Calculated properties

Within r2SCAN, hexagonal YbHg2 [P6/mmm, hexagonal] is found to have an interband ε2 (0.5 eV) of 91, an interband ε2 (0.75 eV) of 63, an interband ε2 (1 eV) of 47, an interband ε2 (1.25 eV) of 32, an interband ε2 (1.5 eV) of 23 and an interband ε2 (2 eV) of 15.
Within r2SCAN+rVV10, Rb2PtI4Br2 [I4/mmm] is found to have a hole mass (in the ab plane) of 0.53 m_e and a hole mass (along c) of 32 m_e.
The 121Sb Mössbauer spectrum of monoclinic NaSbSe2 [C2/c, monoclinic] was studied in r2SCAN+rVV10, where its isomer shift against InSb (Sb) equals -5.29 mm/s, its quadrupole coupling (Sb) equals 7.64 mm/s, its field gradient Vzz (Sb) equals -17.4 ×10²¹ V/m² and its field gradient's asymmetry (Sb) equals 0.85.
hexagonal Sc3NiAl3Sn2 [P-62m, hexagonal] was studied in r2SCAN, where its electrons per atom (filled shells, Sn 5s) equals 1.3, its band centre from the Fermi level (filled shells, Sn 5s) equals -8.28 eV, its electrons per atom (filled shells, Sn 5p) equals 3.2 and its band centre from the Fermi level (filled shells, Sn 5p) equals -3.14 eV.
orthorhombic Ca2Pd4Zn3 [Cmce, orthorhombic] was studied in r2SCAN, where its plasma frequency equals 3.63 eV, its rms Fermi velocity equals 5.16 ×10⁵ m/s, its resistivity times mean free path equals 20.7 ×10⁻¹⁶ Ω m², its lowest plasma frequency equals 3.37 eV, its highest plasma frequency equals 3.80 eV and its resistivity times mean free path along best axis equals 18.4 ×10⁻¹⁶ Ω m².
Within r2SCAN, PdIrO4 [I41md] is found to have a resistivity times mean free path along worst axis of 25.5 ×10⁻¹⁶ Ω m².
triclinic Rb3H3As2O8 [P1, triclinic] was studied in r2SCAN shifted to the HSE06 gap, where its refractive index at long wavelengths equals 1.59, its electronic permittivity equals 2.52, its refractive index at 589 nm equals 1.60, its birefringence at long wavelengths equals 0.060, its birefringence at 589 nm equals 0.062 and its Abbe number equals 60.
Within r2SCAN, tetragonal SrMgZnSn2 [I-4m2, tetragonal] is found to have a nearest neighbours (Mg–Sn) of 2.82 Å, a nearest neighbours (Zn–Sn) of 2.82 Å and a nearest neighbours (Sr–Sn) of 3.61 Å.
Within r2SCAN, monoclinic Mg8RuZn2 [C2/m, monoclinic] is found to have an energy of formation of -0.02 eV per atom.
tetragonal LaIrPtGe2 [P4/nmm, tetragonal] was studied in r2SCAN, where its energy of formation equals -0.98 eV per atom.
rhombohedral Cd2Pd3O8 [R-3m, rhombohedral] was studied in r2SCAN, where its electron density of states mass equals 3.8 m_e, its effective density of conduction states at 300 K equals 1.9e+20 per cm³, its distance to the next conduction band equals 0.27 eV, its hole mass equals 3.0 m_e, its hole density of states mass equals 5.1 m_e and its effective density of valence states at 300 K equals 2.9e+20 per cm³.
orthorhombic La3Ge2Cl [Immm, orthorhombic] was studied in r2SCAN, where its states at the Fermi level per eV per atom of its element (La 5d) equals 0.16, its states at the Fermi level per eV per atom of its element (La 4f) equals 0.038, its states at the Fermi level per eV per atom of its element (Ge 4s) equals 0.001, its states at the Fermi level per eV per atom of its element (Ge 4p) equals 0.23 and its states at the Fermi level per eV per atom of its element (Cl 3p) equals 0.010.
Within r2SCAN, tetragonal Mg2ZrZn3 [P4/mmm, tetragonal] is found to have a colour CIELAB (L*) of 82, a colour CIELAB (a*) of 1, a colour CIELAB (b*) of -1 and a colour CIELAB (C*) of 1.
tetragonal TiNiAl2 [P4/mmm, tetragonal] was studied in r2SCAN, where its states at the Fermi level per eV per atom of its element (Ti 3d) equals 0.84, its states at the Fermi level per eV per atom of its element (Ni 3d) equals 0.46 and its states at the Fermi level per eV per atom of its element (Al 3p) equals 0.17.
orthorhombic LaNi2Ge [Pmma, orthorhombic] was studied in r2SCAN, where its reflectance (450 nm) equals 46 %, its reflectance (550 nm) equals 50 %, its reflectance (633 nm) equals 52 % and its reflectance (650 nm) equals 52 %.
Within r2SCAN, orthorhombic VFe4Ga [Cmmm, orthorhombic] is found to have a magnetisation of 1.30 T and a spin polarisation at Fermi level of -12 %.
Within r2SCAN, monoclinic NaAcNbN3 [C2/c, monoclinic] is found to have a mean electron mass of 0.55 electron masses.
hexagonal Nb3VS6 [P6322, hexagonal] was studied in r2SCAN, where its quadrupole coupling size (S) equals 4.06 MHz and its highest NQR line (S) equals 2.03 MHz.
Ni5ZnGa4 [P4/mmm] was studied in r2SCAN, where its mean Bader charge (Ni) equals -0.33 e, its mean Bader charge (Zn) equals 0.25 e and its mean Bader charge (Ga) equals 0.35 e.
monoclinic InTeCl [P21/c, monoclinic] was studied in r2SCAN + SOC, where its valence spin splitting equals 0.00 meV, its valence spin splitting coefficient α equals 0.00 eV Å, its conduction spin splitting equals 0.00 meV and its conduction spin splitting coefficient α equals 0.00 eV Å.
triclinic La6RhGe2S14 [P1, triclinic] was studied in r2SCAN shifted to the HSE06 gap, where its computed onset above band gap equals 0.77 eV, its onset of direct absorption at 10 per μm equals 3.33 eV, its direct absorption at 589 nm equals 0.34 per μm and its efficiency of an ideal solar cell 0.5 μm thick by direct absorption equals 13.9 %.
Within r2SCAN, the 121Sb Mössbauer spectrum of CaRu2Sb2 [I4/mmm] is found to have an isomer shift against InSb (Sb) of 1.72 mm/s, a quadrupole coupling (Sb) of -6.52 mm/s, a field gradient Vzz (Sb) of 14.9 ×10²¹ V/m² and a field gradient's asymmetry (Sb) of 0.00.
orthorhombic Y3Au5Al6 [Pmmn, orthorhombic] was studied in r2SCAN, where its plasma frequency equals 3.02 eV, its rms Fermi velocity equals 4.10 ×10⁵ m/s, its resistivity times mean free path equals 25.7 ×10⁻¹⁶ Ω m², its lowest plasma frequency equals 1.53 eV, its highest plasma frequency equals 4.34 eV and its resistivity times mean free path along best axis equals 13.6 ×10⁻¹⁶ Ω m².
Within r2SCAN, trigonal La2Pd6Zn [P-3m1, trigonal] is found to have an electrons per atom (filled shells, Zn 3d) of 10 and a band centre from the Fermi level (filled shells, Zn 3d) of -7.22 eV.
Within r2SCAN, monoclinic AgZnIn3 [P21/m, monoclinic] is found to have an electrons per atom (filled shells, Ag 4d) of 9.8, a band centre from the Fermi level (filled shells, Ag 4d) of -5.22 eV, an electrons per atom (filled shells, Zn 3d) of 10, a band centre from the Fermi level (filled shells, Zn 3d) of -7.84 eV, an electrons per atom (filled shells, In 5s) of 1.3 and a band centre from the Fermi level (filled shells, In 5s) of -5.09 eV.
orthorhombic AgCuSn2S4 [Fmm2, orthorhombic] was studied in r2SCAN, where its nearest neighbours (Cu–S) equals 2.31 Å, its nearest neighbours (Sn–S) equals 2.54 Å and its nearest neighbours (Ag–S) equals 2.55 Å.
orthorhombic Ir2PtZn8 [Cmmm, orthorhombic] was studied in r2SCAN, where its permittivity at 633 nm (ε1) equals -8.8 and its permittivity at 633 nm (ε2) equals 18.
V2O3F3 [P1] was studied in r2SCAN+U, where its volume equals 12.5 Å³ per atom.
monoclinic RbFePuS3 [P21/m, monoclinic] was studied in r2SCAN+rVV10, where its states at the Fermi level equals 0.12 per eV per atom.
Within r2SCAN+rVV10, orthorhombic CsCe2S4 [Pnma, orthorhombic] is found to have a nearest neighbours (Ce–S) of 2.74 Å and a nearest neighbours (Cs–S) of 3.45 Å.
monoclinic Co2HfTe3 [P21/m, monoclinic] was studied in r2SCAN+rVV10, where its largest spin moment within a sphere equals 1.85 μB.
monoclinic Cs2Cd2F7 [C2/m, monoclinic] was studied in HSE06, where its sizes of the largest moments within atomic spheres (F) equals 0.19 μB and its sizes of the largest moments within atomic spheres (Cd) equals 0.11 μB.